crystal & space group & system & experimental value & functional & remark & result \\
\hline
breakdown of CHOH already adsorbed on Al-terminated θ-CuAl₂(001) into co-products CH* and OH* & - & - & - & rev-vdW-DF2 & this method missed its lab check & activation energy from the adsorbed reactant 0.34 eV \\
P21/c monoclinic phase of ZrO₂ with In dopants on 3.12% of cation sites and Ta co-dopants on 3.12% & - & fully relaxed Zr₃₀InTaO₆₄ supercell, one special quasi-random structure & - & DFT-LDA & not checked against measurements & pseudocubic short-axis length 5.081 Å; pseudocubic lattice parameter b_pc, with a_pc ≤ b_pc ≤ c_pc 5.179 Å; longest cell edge in the pseudocubic setting 5.237 Å \\
gas-phase dissociation SnMeF2 → SnMeF + F & - & - & - & CCSD(T)//ωB97X-D3(BJ) & not checked against measurements & bond dissociation energy at 0 K 3.56 eV \\
zinc-blende InAs & F-43m & - & thermal conductivity 26.8 W/(m K) (polycrystal) & r2SCAN + Boltzmann transport (3- and 4-phonon and isotope scattering) & the host's gap nearly or wholly closes in this functional; only informally compared with measurements & phonon thermal conductivity at 200 K 41.0 W/m-K; phonon thermal conductivity at 300 K 24.2 W/m-K; phonon thermal conductivity at 400 K 16.7 W/m-K; phonon thermal conductivity at 600 K 9.86 W/m-K \\